Computed values

Compound & Symmetry & Case & Method & Remark & Result \\
\hline
In$_2$CoAu$_3$Sn$_3$ & P3m1 & on the lattice of In2AgAu3Sn3 & r2SCAN & - & near-Fermi-level density of states (DOS, window half-width ≈ 0.2 eV) 0.504 states/eV per atom; maximum atom-resolved spin moment 2.213 μB \\
BaEuAg$_2$Cu$_2$Ge$_4$ & C222 & +2% uniaxial strain along [001] & HSE06 & doubtful & near-Fermi-level density of states (DOS, window half-width ≈ 0.2 eV) 0.305 states/eV per atom \\
Hf4InGa & Cmmm & +2.4% uniaxial strain along [010], other dimensions held & PBEsol & - & near-Fermi-level density of states (DOS, window half-width ≈ 0.2 eV) 0.424 states/eV per atom; strain-induced change in total energy 4.530 meV/atom; uniaxial stress (tension positive) 2.978 GPa \\
V6AlGa & Amm2 & on the lattice of Ta6AlGa & r2SCAN & - & near-Fermi-level density of states (DOS, window half-width ≈ 0.2 eV) 1.067 states/eV per atom \\
La$_4$Al$_2$O & I4/mmm & +1.2% shear strain between [110] and [001] & r2SCAN & - & near-Fermi-level density of states (DOS, window half-width ≈ 0.2 eV) 0.689 states/eV per atom; strain-induced change in total energy 0.180 meV/atom; shear stress 0.164 GPa \\
Ba$_5$Ga & P4/mmm & - & PBEsol & - & near-Fermi-level density of states (DOS, window half-width ≈ 0.2 eV) 1.463 states/eV per atom; VRH shear modulus G 7.36 GPa; Hill-averaged Young's modulus 18.07 GPa; single-crystal elastic constant C11 29.73 GPa; single-crystal elastic constant C12 3.08 GPa; single-crystal elastic constant C13 5.74 GPa \\
Mo$_5$Cr & C2/m & +0.5% uniaxial strain along [010] & r2SCAN & - & near-Fermi-level density of states (DOS, window half-width ≈ 0.2 eV) 0.581 states/eV per atom; strain-induced change in total energy 0.438 meV/atom; uniaxial stress (tension positive) 2.041 GPa \\
L12 TiPd$_3$ & - & -3.6% uniaxial strain along [111] & rMS-RPBEl & - & near-Fermi-level density of states (DOS, window half-width ≈ 0.2 eV) 0.401 states/eV per atom; mean Fermi velocity ⟨v$_F$⟩ 2.534 10⁵ m/s; strain-induced change in total energy 19.61 meV/atom; uniaxial stress (tension positive) -11.99 GPa \\
MgZr$_8$ & P6/mmm & - & r2SCAN+SOC & - & near-Fermi-level density of states (DOS, window half-width ≈ 0.2 eV) 0.840 states/eV per atom \\
TiV2W & Immm & -2% biaxial strain in the (100) plane & r2SCAN & - & near-Fermi-level density of states (DOS, window half-width ≈ 0.2 eV) 1.300 states/eV per atom; mean Fermi velocity ⟨v$_F$⟩ 3.160 10⁵ m/s; strain-induced change in total energy 11.60 meV/atom; average of the two in-plane principal stresses (tension taken as positive) -6.186 GPa \\
CsZnH$_3$ & Pm-3m & - & LAK & - & near-Fermi-level density of states (DOS, window half-width ≈ 0.2 eV) 0.062 states/eV per atom \\
Mn2IrCo2PdGa2 & P-4m2 & +1.2% biaxial strain in the (001) plane & PBEsol & - & near-Fermi-level density of states (DOS, window half-width ≈ 0.2 eV) 0.382 states/eV per atom; near-E$_F$ spin polarization 57.27 %; maximum atom-resolved spin moment 3.220 μB; strain-induced change in total energy 2.232 meV/atom; average of the two in-plane principal stresses (tension taken as positive) 2.519 GPa \\